[r2SCAN meta-GGA] GeO2 (Pna21): shear modulus (Hill average) = 20.72 GPa, Young's modulus (Hill average) = 47.26 GPa, Poisson's ratio (Hill average) = 0.141, longitudinal speed of sound in a polycrystal = 3.632 km/s, transverse speed of sound in a polycrystal = 2.349 km/s [experimental value: GeO2 (amorphous): Young's modulus 43.1 GPa, longitudinal speed of sound 3.61 km/s (290 K), transverse speed of sound 2.21 km/s (290 K); GeO2 (amorphous, vitreous): Poisson's ratio 0.19 (77 K); GeO2 (rutile structure, P42/mnm): shear modulus 150.8 GPa (298 K, isotropic average)]
[DFT (PBEsol)] B₇N₅P₂ (I4̄m2, no. 119): shear modulus (Hill average) = 268.5 GPa, Young's modulus (Hill average) = 614.8 GPa, elastic constant C11 = 651.6 GPa, elastic constant C12 = 50.77 GPa, elastic constant C13 = 148.5 GPa
[PET-MAD-S 1.6 (machine-learned potential)] GeSnS4 (I-4): shear modulus (Hill average) = 10.63 GPa, Young's modulus (Hill average) = 24.96 GPa, elastic constant C11 = 26.61 GPa, elastic constant C12 = -4.72 GPa, elastic constant C13 = 21.60 GPa, elastic constant C33 = 52.15 GPa
[MACE-MPA-0 (machine-learned potential)] ordered ScSe₀.₅S₀.₅ (R3̄m, no. 166): shear modulus (Hill average) = 48.56 GPa, Young's modulus (Hill average) = 121.8 GPa, elastic constant C11 = 155.8 GPa, elastic constant C12 = 45.26 GPa, elastic constant C13 = 54.05 GPa, elastic constant C33 = 125.0 GPa
[DFT (PBEsol)] La₃NOS₂ (C2/m, no. 12): shear modulus (Hill average) = 35.75 GPa, Young's modulus (Hill average) = 91.04 GPa, Poisson's ratio (Hill average) = 0.273, longitudinal speed of sound in a polycrystal = 4.590 km/s, transverse speed of sound in a polycrystal = 2.563 km/s
[GFN1-xTB (tight binding)] lead calcium telluride Pb₃CaTe₄ (Cmmm, no. 65): shear modulus (Hill average) = 46.88 GPa, Young's modulus (Hill average) = 119.0 GPa, Poisson's ratio (Hill average) = 0.270, longitudinal speed of sound in a polycrystal = 4.197 km/s, transverse speed of sound in a polycrystal = 2.357 km/s, elastic Debye temperature = 254.7 K
[DFT (PBEsol)] Ga₃AlBSb₅ (Imm2, no. 44): shear modulus (Hill average) = 32.81 GPa, Young's modulus (Hill average) = 82.97 GPa, Poisson's ratio (Hill average) = 0.264, Vickers hardness (empirical estimate) = 4.954 GPa, longitudinal speed of sound in a polycrystal = 4.362 km/s, transverse speed of sound in a polycrystal = 2.469 km/s
[PET-OMat-S (machine-learned potential)] ordered In₀.₁₂₅Ga₀.₈₇₅Sb (F4̄3m, no. 216): shear modulus (Hill average) = 26.51 GPa, Young's modulus (Hill average) = 65.09 GPa, elastic constant C11 = 64.42 GPa, elastic constant C12 = 27.50 GPa, elastic constant C44 = 33.79 GPa, highest zone-centre vibration of the computed cell = 205.3 cm⁻¹
[DFT (PBEsol)] RhAgCu₂ intermetallic (Fm3̄m, no. 225): shear modulus (Hill average) = 45.86 GPa, Young's modulus (Hill average) = 126.7 GPa, Poisson's ratio (Hill average) = 0.381
[MACE-MPA-0 (machine-learned potential)] MnWV4 (F-43m): shear modulus (Hill average) = 69.21 GPa, Young's modulus (Hill average) = 180.5 GPa, elastic constant C11 = 241.8 GPa, elastic constant C12 = 109.1 GPa, elastic constant C44 = 71.20 GPa, Poisson's ratio (Hill average) = 0.304
[DFT-LDA] BeCN2 (I-4m2): shear modulus (Hill average) = 33.74 GPa, Young's modulus (Hill average) = 93.33 GPa, elastic constant C11 = 227.6 GPa, elastic constant C12 = 10.20 GPa, elastic constant C13 = 91.10 GPa
[PET-MAD-S 1.6 (machine-learned potential)] HfIr₂Zn intermetallic (P4/mmm, no. 123): shear modulus (Hill average) = 83.07 GPa, Young's modulus (Hill average) = 221.2 GPa, elastic constant C11 = 292.4 GPa, elastic constant C12 = 173.2 GPa, elastic constant C13 = 187.2 GPa, elastic constant C33 = 290.1 GPa